DFT results

Compound & Symmetry & System & Functional & Remark & Result \\
\hline
Ag4PdCuSn2 & Pm & -1.5% biaxial strain in the (001) plane & r²SCAN & - & computed band gap 0.00 eV \\
WTi3O8 & C2/m & - & HSE06 & - & total magnetic moment per atom 0.17 μB per atom \\
Ba$_{2}$ZrTiO$_{6}$ & P4mm & uniaxial strain ε = -1% along [100] & rigid-ion Morse (force field) & - & lowest zone-center optical phonon frequency (negative if imaginary) 105.9 cm-1 \\
NaFe$_{6}$Ag$_{4}$ & Fddd & - & PBE & - & maximum site-projected spin moment 2.740 μ_B \\
SrTlNiF6 & P-31c & - & PBE+U & - & total magnetic moment per atom 0.00 μB per atom \\
GaInN2 & P3m1 & - & GFN1-xTB (tight binding) & - & cell volume per atom 15.0 Å^3/atom \\
IrCu & P-6m2 & +0.75% equibiaxial strain in (0001) & PBEsol & - & lowest zone-center optical phonon frequency (negative if imaginary) 108.8 cm-1 \\
Mg$_{3}$CdN$_{2}$I$_{2}$ & Cmm2 & - & r²SCAN & - & computed band gap 1.39 eV \\
InGaSeTe & Ima2 & - & r²SCAN & - & enthalpy of formation -0.34 eV per atom \\
NiPdGe2 & Pmn21 & -4.5% biaxial strain in the (001) plane & r²SCAN & - & cell length a 3.361 Å; unit cell dimension b 5.307 Å; c 6.420 Å; density 8.999 g/cm^3; average nearest-neighbor distance 2.404 Å; shortest center-to-vertex distance in the Ni coordination polyhedron 2.423 Å \\
1:2 ordered perovskite Ba$_{3}$MgNb$_{2}$O$_{9}$ & - & ε = -3.6% along [0001], all other strain components zero & LDA & - & hole conductivity effective mass (directional harmonic mean) 1.238 m_0 \\
WTiO4 & Cmmm & - & PET-OMAD-S (machine-learned potential) & - & cell volume per atom 10.7 Å^3/atom \\
HfZrNb2O8 & Pmm2 & - & PBEsol & - & cell length a 3.552 Å; unit cell dimension b 7.082 Å; c 5.062 Å; density 7.609 g/cm^3; average nearest-neighbor distance 2.047 Å; shortest center-to-vertex distance in the Nb coordination polyhedron 2.017 Å \\
MgCdZnO$_{3}$ & P3m1 & -2% equibiaxial strain in (11-20) & HSE06@PBE & - & computed direct band gap 2.815 eV \\
LiMgPtSn & F-43m & - & PBEsol & - & c$_{44}$ 76.35 GPa; ν (Hill average) 0.298; polycrystalline longitudinal sound velocity 4.275 km s⁻¹; shear sound speed (polycrystalline) 2.293 km s⁻¹; Debye temperature from elastic constants 299.5 K \\
NiAuCo$_{2}$In$_{2}$ & P3m1 & - & BLYP & - & total magnetic moment per atom 0.33 μB per atom \\
Mg2VO4 & Fd-3m & no spin & PBE+U & doubtful: the average over energy may be far from the value at the Fermi level itself, and can even change the other way & DOS near E$_{F}$ (about ±0.4 eV) 0.602 states/eV per atom \\
TaW$_{3}$ & Ama2 & - & EAM (force field) & - & cell volume per atom 17.1 Å^3/atom \\
ThCr2Si2-type BaCo$_{2}$As$_{2}$ & - & opposite spins on successive (100) layers & PBE & - & total magnetic moment per atom 0.00 μB per atom \\
Ga$_{4}$P$_{3}$Sb & Amm2 & uniaxial strain ε = +1.5% along [100] & PBEsol & - & cell volume per atom 22.6 Å^3/atom \\
RbI & P6$_{3}$/mmc & relaxed at 1 GPa from wurtzite & PBE & - & c$_{11}$ 14.50 GPa; c$_{12}$ 16.23 GPa; c$_{13}$ 3.64 GPa; c$_{33}$ 31.47 GPa; c$_{44}$ 1.93 GPa \\
LaLuO3 & P3m1 & - & r²SCAN & - & cell length a 3.766 Å; c 5.944 Å; density 8.229 g/cm^3; average nearest-neighbor distance 2.289 Å \\
As$_{2}$AlB$_{3}$N$_{6}$ & P3m1 & under 4 GPa & r²SCAN+D3(BJ) & - & cell length a 2.634 Å; c 19.92 Å; density 4.068 g/cm^3; average nearest-neighbor distance 1.748 Å; shortest center-to-vertex distance in the B coordination polyhedron 1.521 Å; longest B bond length in the first coordination shell 1.521 Å \\
HfNbC2 & P-6m2 & on the lattice of TaNbC2 & PBE & - & DOS near E$_{F}$ (about ±0.2 eV) 0.664 states/eV per atom; Fermi velocity averaged over the Fermi surface 3.162 10⁵ m/s \\
CrCo$_{2}$NiB$_{4}$ & Pm & - & MACE-MPA-0 (machine-learned potential) & without LO-TO splitting & highest optical phonon frequency at Γ 700 cm-1 \\
VN & Fm-3m & under 9 GPa & LDA & - & D(E$_{F}$) 0.818 states/eV per atom; Fermi velocity averaged over the Fermi surface 4.672 10⁵ m/s \\
Na$_{6}$PBi & R-3m & +1.2% equibiaxial strain in (0001) & PBEsol & - & cell length a 5.219 Å; c 25.15 Å; density 3.173 g/cm^3; average nearest-neighbor distance 3.035 Å; shortest center-to-vertex distance in the Na coordination polyhedron 2.867 Å; longest Na bond length in the first coordination shell 3.800 Å \\
Zr3Se4Te2 & C2/m & at 1.5 GPa & PBE & - & computed band gap 0.00 eV \\
KAg$_{2}$AsO$_{4}$ & I-42m & uniaxial strain ε = +1.5% along [110] & PBE & - & ⟨ε$_{⊥}$⟩ -0.691 % \\
In$_{2}$GaAlSe$_{6}$ & - & two-dimensional structure, +6% in-plane biaxial strain & HSE06 & - & IP 6.33 eV \\
Sn$_{6}$SSe$_{3}$Te$_{2}$ & C2/m & - & r²SCAN & - & computed band gap 0.00 eV \\
GaAlN$_{2}$ & P3m1 & -0.8% equibiaxial strain in (0001) & PET-OMAD-S (machine-learned potential) & - & E$_{strain}$ 1.884 meV atom⁻¹; mean in-plane stress σ$_{∥}$ (positive = tensile) -3.496 GPa \\